We ran GGA-PBE on MgLi2 (Fd-3m) (+2% biaxial strain in (001), no Poisson relaxation) and found that its theoretical E_gap is 0.00 eV. When HfMoO4 (P21) is calculated with TPSS, the theoretical E_gap is 0.00 eV. We ran GW (G0W0 from PBE) on Mg4SSeTe2 (P-42m) (+1% biaxial strain in the (001) plane) and found that its theoretical E_gap is 3.04 eV. We ran PBE+rVV10L on MoSTe (R3m) (ε_biax = +1.5% in the (0001) plane) and found that its theoretical E_gap is 0.44 eV. When MgZn4CdO6 (P3m1) is calculated with RPBE, the theoretical E_gap is 0.60 eV. We ran SCAN on HfTiGe2Si2 (C2) (uniaxial strain ε = -0.8% along [001]) and found that its theoretical E_gap is 0.00 eV. When Sr2ZrPbO6 (P4/mmm) (keeping the Ba2ZrPbO6 lattice) is calculated with LDA, the theoretical E_gap is 1.69 eV. When Nb2WMoS8 (Pmm2) (+2% uniaxial strain along [100]) is calculated with LDA, the theoretical E_gap is 0.00 eV.